crystal & symmetry & system & theory & remark & result \\
\hline
tetragonal MgAu5Ag2 & I4/mmm & (100) in-plane biaxial strain of +0.75% & MS-B86bl & - & density of states within about 0.2 eV of the Fermi energy 0.285 states/eV per atom \\
BaPb & P-1 & on the lattice of BaGa & DFT (r2SCAN) & - & density of states within about 0.2 eV of the Fermi energy 0.443 states/eV per atom \\
rhombohedral Pt4Cu3 & R3 & uniaxial strain ∥ [1-100]: -0.5% & WC & - & density of states within about 0.2 eV of the Fermi energy 0.815 states/eV per atom \\
trigonal PdAuBi2 & P-3m1 & pressurized to 2 GPa & DFT (r2SCAN) & - & density of states within about 0.2 eV of the Fermi energy 0.408 states/eV per atom; avg. Fermi velocity vF 7.762 10⁵ m/s; arithmetic mean of the Voigt and Reuss shear moduli 23.21 GPa; VRH-averaged elastic modulus E 64.60 GPa; C11 125.2 GPa; C12 94.34 GPa \\
orthorhombic Hf2MnNi2 & Immm & - & BEEF-vdW & - & density of states within about 0.2 eV of the Fermi energy 1.072 states/eV per atom; spin polarization near the Fermi level -12.19 %; highest spin magnetic moment among all atomic sites 2.907 Bohr magnetons \\
Fe3InSn2 & P6/mmm & - & SCAN & not the ground state & density of states within about 0.2 eV of the Fermi energy 0.412 states/eV per atom; spin polarization near the Fermi level -34.19 %; highest spin magnetic moment among all atomic sites 2.328 Bohr magnetons \\
Nb3Al2 & P4/mbm & at 10 GPa & DFT (r2SCAN) & - & density of states within about 0.2 eV of the Fermi energy 0.354 states/eV per atom \\
Ba2CoAgN & P4/mmm & - & hybrid DFT (HSE06) & - & density of states within about 0.2 eV of the Fermi energy 0.326 states/eV per atom \\
orthorhombic TiPd3 & Pmmn & (001) in-plane biaxial strain of -1.5% & SOGGA & doubtful: the average over energy may be far from the value at the Fermi level itself, and can even change the other way & density of states within about 0.2 eV of the Fermi energy 0.466 states/eV per atom \\
Ni2GeSi & P21/m & +1% biaxial strain in the (001) plane & DFT (r2SCAN) & - & density of states within about 0.2 eV of the Fermi energy 0.254 states/eV per atom; total energy per atom referenced to zero strain 2.178 meV per atom; average in-plane stress (σxx + σyy)/2 (tensile > 0) 2.843 GPa \\
hexagonal IrNi5 & P-62m & (0001) in-plane biaxial strain of -1.5% & DFT (r2SCAN) & - & density of states within about 0.2 eV of the Fermi energy 1.174 states/eV per atom; spin polarization near the Fermi level -70.25 %; highest spin magnetic moment among all atomic sites 0.847 Bohr magnetons \\
orthorhombic V2Al & Cmcm & - & DFT-PBEsol & - & density of states within about 0.2 eV of the Fermi energy 0.891 states/eV per atom; arithmetic mean of the Voigt and Reuss shear moduli 64.98 GPa; VRH-averaged elastic modulus E 172.5 GPa; relative energy E_rel (reference: I4/mmm structure) 40.01 meV per atom; Poisson's ratio (Voigt–Reuss–Hill average) 0.327; isotropic aggregate VP 6.945 km/s \\
tetragonal Sr2Zn3Al5 & P-4m2 & (110) in-plane biaxial strain of +1.5% & DFT-PBEsol & doubtful & density of states within about 0.2 eV of the Fermi energy 0.361 states/eV per atom \\
Sc5SiTe4 & I4/m & +4.5% biaxial strain in the (001) plane & r²SCAN+D3(BJ)-ATM+SOC & - & density of states within about 0.2 eV of the Fermi energy 0.621 states/eV per atom \\
CoNiAg2Al6 & Amm2 & - & DFT-PBEsol & - & density of states within about 0.2 eV of the Fermi energy 0.251 states/eV per atom \\
hexagonal NiCN2 & P6_3/mmc & at the lattice parameters of PbCN2 & vdW-DF-cx & doubtful & density of states within about 0.2 eV of the Fermi energy 0.419 states/eV per atom \\